We ran MACE-MPA-0 (machine-learned potential) on trigonal CuMgO3Zn (space group P3m1, no. 156) (lattice fixed to that of MgCdZnO3) and found that its bulk modulus is 66 GPa.